Computed values

We ran GGA-PBEsol on a freestanding sheet of ZrTiSe3Te and found that its unit cell dimension a is 3.615 angstrom, its b is 6.349 angstrom, its average nearest-neighbor distance is 2.606 angstrom and its z_max − z_min of the atomic positions is 3.476 angstrom.